Calculated properties

Calculations on ordered Si$_{1.5}$Ge$_{0.5}$C(100) surface (Pmn2$_{1}$) (9.3 Å film) with DFT-PBEsol yield an E$_{vac}$ − E$_{CBM}$ of 4.83 eV.
Calculations on Ge$_{3}$Si$_{2}$C(11$\bar{2}$0) surface (P3m1) (3.7 Å film) with hybrid DFT (HSE06) yield an E$_{vac}$ − E$_{CBM}$ of 4.14 eV.
Calculations on ordered In$_{0.8}$Ga$_{0.2}$P(100) surface (I$\bar{4}$) (18.3 Å film) with optPBE-vdW yield an E$_{vac}$ − E$_{CBM}$ of 3.71 eV.
Calculations on germanium disulfide(010) surface (Fdd2) (9.4 Å film) with DFT (r2SCAN) yield an E$_{vac}$ − E$_{CBM}$ of 4.60 eV.
Calculations on Y$_{2}$PtSi(010) surface (Amm2) (4.0 Å film) with DFT (r2SCAN) yield an E$_{vac}$ − E$_{CBM}$ of 2.02 eV.
Calculations on the (110) surface of antifluorite Rb2O (Fm-3m) (4.7 Å film) with r²SCAN+SOC yield an E$_{vac}$ − E$_{CBM}$ of 0.96 eV.
Calculations on the (11-20) surface of Cd4S3Te (R3m) (10.6 Å film) with DFT (r2SCAN) yield an E$_{vac}$ − E$_{CBM}$ of 4.15 eV.
With r²SCAN+rVV10, we obtain for the (110) surface of HgZnTe2 (I-42d) (13.4 Å film) an E$_{vac}$ − E$_{CBM}$ of 4.01 eV.
Calculations on AlBAs$_{2}$(11$\bar{2}$0) surface (R3m) (3.7 Å film) with r²SCAN+D3(BJ) yield an E$_{vac}$ − E$_{CBM}$ of 4.31 eV.
With HISS, we obtain for clinopyroxene CaZnGe$_{2}$O$_{6}$(001) surface (C2/c) (7.9 Å film) an E$_{vac}$ − E$_{CBM}$ of 2.82 eV.
Calculations on the (100) surface of RbSrSb (P4/nmm) (11.2 Å film) with DFT (LDA) yield an E$_{vac}$ − E$_{CBM}$ of 2.48 eV.
Calculations on Cs$_{2}$CaCdI$_{6}$(10$\bar{1}$0) surface (P$\bar{3}$m1) (7.1 Å film) with DFT (r2SCAN) yield an E$_{vac}$ − E$_{CBM}$ of 2.60 eV.